Calculated properties

DFT (PBEsol) gives CuIn2 (P-3m1) (pressure: 4 GPa) a density of states N(E) averaged over approximately E_F ± 0.2 eV of 0.310 states/eV per atom and a ⟨v_F⟩ of 11.32 10⁵ m/s.
r2SCAN meta-GGA gives MoRe (R-3m) (pressure: 16 GPa) a density of states N(E) averaged over approximately E_F ± 0.2 eV of 0.789 states/eV per atom and a ⟨v_F⟩ of 7.054 10⁵ m/s.
r2SCAN meta-GGA gives LaOs3Pb2 (P6/mmm) (pressure: 3 GPa) a density of states N(E) averaged over approximately E_F ± 0.2 eV of 1.104 states/eV per atom.
DFT (PBE) predicts that RhCo (P3m1) (-2.4% biaxial strain in the (0001) plane) has a density of states N(E) averaged over approximately E_F ± 0.2 eV of 1.185 states/eV per atom, a ⟨v_F⟩ of 3.201 10⁵ m/s, a spin polarization near E_F of -9.16 % and a highest spin magnetic moment among all atomic sites of 1.668 μB.
LAK predicts that TiMoCo4 (F-43m) has a density of states N(E) averaged over approximately E_F ± 0.2 eV of 1.581 states/eV per atom.
DFT (PBE) gives ZrTa2 (I4/mmm) (ε = +3% along [001], all other strain components zero) a density of states N(E) averaged over approximately E_F ± 0.2 eV of 1.268 states/eV per atom, an E_strain of 11.22 meV/atom and a uniaxial stress (tension positive) of 5.713 GPa.
DFT-LDA gives MoSbBr (P-6m2) (pressure: 1 GPa) a density of states N(E) averaged over approximately E_F ± 0.2 eV of 1.026 states/eV per atom.
DFT-LDA predicts that tellurium (Te) (C2/m) (remark: doubtful: it relaxed to a cell whose proportions differ from the given one's by over 8%) has a density of states N(E) averaged over approximately E_F ± 0.2 eV of 0.532 states/eV per atom and a ⟨v_F⟩ of 8.738 10⁵ m/s.
revTPSS predicts that Ru3Co5 (Pmm2) (under biaxial strain of +3% in the (010) plane) has a density of states N(E) averaged over approximately E_F ± 0.2 eV of 1.562 states/eV per atom.
DFT (PBEsol) gives InGaPSb (R3m) (-2.4% uniaxial strain along [0001]) a density of states N(E) averaged over approximately E_F ± 0.2 eV of 0.140 states/eV per atom.
DFT (PBE) gives PtAuIn2Ge2 (R-3m) (+1.6% axial strain in the [11-20] direction) a density of states N(E) averaged over approximately E_F ± 0.2 eV of 0.399 states/eV per atom, an E_strain of 0.646 meV/atom and a uniaxial stress (tension positive) of 0.599 GPa.
PBE+SOC gives SbGa2P3 (I-4m2) a density of states N(E) averaged over approximately E_F ± 0.2 eV of 0.412 states/eV per atom.
r2SCAN meta-GGA gives TiMoN2 (Pmm2) a density of states N(E) averaged over approximately E_F ± 0.2 eV of 0.058 states/eV per atom, a G_VRH of 245.3 GPa, an isotropic Young's modulus in the Voigt–Reuss–Hill (VRH) scheme of 591.0 GPa, a Hill-averaged Poisson ratio of 0.205, a longitudinal wave velocity of the polycrystalline aggregate of 9.537 km/s and a polycrystalline transverse sound velocity of 5.810 km/s.
DFT (PBEsol) predicts that Be4AgZn (F-43m) has a density of states N(E) averaged over approximately E_F ± 0.2 eV of 0.149 states/eV per atom.
vdW-DF gives SbB3N4 (Pmm2) (on the lattice of AlB3N4) a density of states N(E) averaged over approximately E_F ± 0.2 eV of 0.359 states/eV per atom.
DFT-LDA gives Na4IrO4 (I4/m) (-3.6% uniaxial strain along [110], other dimensions held) a density of states N(E) averaged over approximately E_F ± 0.2 eV of 0.487 states/eV per atom, a spin polarization near E_F of -6.49 %, a highest spin magnetic moment among all atomic sites of 1.231 μB, an E_strain of 7.242 meV/atom and a uniaxial stress (tension positive) of -5.171 GPa.
r2SCAN meta-GGA gives ReMoO6 (P4mm) a density of states N(E) averaged over approximately E_F ± 0.2 eV of 0.166 states/eV per atom.
PBE+D3(BJ) gives Pt3SSe5 (P3m1) (under biaxial strain of -2% in the (0001) plane) a density of states N(E) averaged over approximately E_F ± 0.2 eV of 0.221 states/eV per atom, an E_strain of 9.465 meV/atom and a half-trace of the in-plane stress tensor (compression negative) of -3.919 GPa.
DFT (PBEsol) gives CuZnSSe (P3m1) (under biaxial strain of -2% in the (10-10) plane) a density of states N(E) averaged over approximately E_F ± 0.2 eV of 0.467 states/eV per atom and a ⟨v_F⟩ of 4.022 10⁵ m/s.
DFT (PBE) gives β-LiAl (Fd-3m) (+3% uniaxial strain along [001]) a density of states N(E) averaged over approximately E_F ± 0.2 eV of 0.175 states/eV per atom, a ⟨v_F⟩ of 5.894 10⁵ m/s, an E_strain of 1.462 meV/atom and a uniaxial stress (tension positive) of 1.151 GPa.
DFT (PBEsol) gives ordered Hf0.25Zr0.5Ti0.25N (P2/m) (under biaxial strain of +3.6% in the (001) plane) a density of states N(E) averaged over approximately E_F ± 0.2 eV of 0.370 states/eV per atom, an E_strain of 38.79 meV/atom and a half-trace of the in-plane stress tensor (compression negative) of 15.49 GPa.
r²SCAN+D3(BJ)-ATM predicts that InGaTe3 (R32) has a density of states N(E) averaged over approximately E_F ± 0.2 eV of 0.127 states/eV per atom.
rSCAN predicts that IrNi3Si4 (Pm) (+1.5% biaxial strain in the (010) plane, other dimensions held) has a density of states N(E) averaged over approximately E_F ± 0.2 eV of 0.259 states/eV per atom.
DFT-LDA gives α-stannous oxide (P4/nmm) (under biaxial strain of +1% in the (001) plane) a density of states N(E) averaged over approximately E_F ± 0.2 eV of 0.069 states/eV per atom, an E_strain of 1.675 meV/atom and a half-trace of the in-plane stress tensor (compression negative) of 1.816 GPa.